When tetragonal Sc<sub>7</sub>ZrAs<sub>4</sub> (space group I-42m, #121) is calculated with DFT-r2SCAN, the energy of formation is -1.1 eV/atom.

We ran MACE-MPA-0 (machine-learned potential) on monoclinic Ga<sub>2</sub>ScZr<sub>6</sub>O<sub>3</sub> (space group C2/m, #12) and found that its bulk modulus is 132 GPa.